Calculated properties

compound, system, functional, remark, result
gaseous CF2C(OH)CHC(CF3)OH, 10 Pa in 100 Pa N2, unimolecular rate theory on ωB97M(2)//PBE0-D3(BJ), the same calculation in ωB97M-V missed its lab check on main-group rates; faster routes may be missing, "log10 k_uni (k_uni in s⁻¹, summed over all one-step decomposition channels) at 100 °C -12.8; log10 k_uni (k_uni in s⁻¹, summed over all one-step decomposition channels) at 200 °C -7.2; log10 k_uni (k_uni in s⁻¹, summed over all one-step decomposition channels) at 300 °C -3.6; log10 k_uni (k_uni in s⁻¹, summed over all one-step decomposition channels) at 400 °C -1.0; temperature needed for one-step unimolecular decomposition at a total rate of 0.01 s⁻¹ 360 °C"
gaseous Al(N(CH3)2)2(CH3), 10 Pa in 100 Pa N2, unimolecular rate theory on PBE0-D3(BJ), the same calculation in ωB97M-V missed its lab check on main-group rates, "log10 k_uni (k_uni in s⁻¹, summed over all one-step decomposition channels) at 300 °C -2.2; log10 k_uni (k_uni in s⁻¹, summed over all one-step decomposition channels) at 400 °C 0.1"